Computed values

Within PBE+D3(BJ), Na2AgSn in P63/mmc is found to have an average volume per atom of 25 Å³/atom.

Within DFT-PBE, GaInCu2Se4 in No. 82 (+1.5% (001) biaxial strain) is found to have an average volume per atom of 24 Å³/atom.

PbSi2N4 in No. 11 was studied in optB88-vdW, where its average volume per atom equals 13 Å³/atom.

NbPb2AlO6 in No. 25 was studied in DFT-PBE, where its average volume per atom equals 13 Å³/atom.

Within DFT-PBE, Ti2HfBa3O9 in No. 99 is found to have an average volume per atom of 14 Å³/atom.

Hg5S2Se2Te in No. 160 was studied in PET-OMat-S+D3(BJ) (machine-learned potential), where its average volume per atom equals 29 Å³/atom.

Within DFT-PBEsol, ZnCoOTe in No. 156 is found to have an average volume per atom of 17 Å³/atom.

Within DFT-PBE, Ca4SbBiO in No. 107 is found to have an average volume per atom of 27 Å³/atom.

Within DFT-PBEsol, Zn3HgSe2Te2 in No. 25 (+0.5% (001) biaxial strain) is found to have an average volume per atom of 27 Å³/atom.

Within PET-OMAD-S (machine-learned potential), Sn3CaSe2S2 in No. 123 (+1% (001) biaxial strain) is found to have an average volume per atom of 25 Å³/atom.

In3GaP4 in I422 (at 0.5 GPa) was studied in PET-MAD-S 1.6 (machine-learned potential), where its average volume per atom equals 20 Å³/atom.

Within PET-MAD-S 1.6 (machine-learned potential), TiZr2HfSi4 in No. 25 (12 GPa) is found to have an average volume per atom of 15 Å³/atom.

Within SevenNet-l3i5 (machine-learned potential), TiCr2Ga6 in C222 is found to have an average volume per atom of 15 Å³/atom.

Within DFT (LDA), Al3Ag in No. 187 is found to have an average volume per atom of 16 Å³/atom.

Within DFT-PBEsol, Ge3C in P-4m2 is found to have an average volume per atom of 17 Å³/atom.

MoZrHf2N4 in No. 99 (6 GPa) was studied in DFT-PBEsol, where its average volume per atom equals 11 Å³/atom.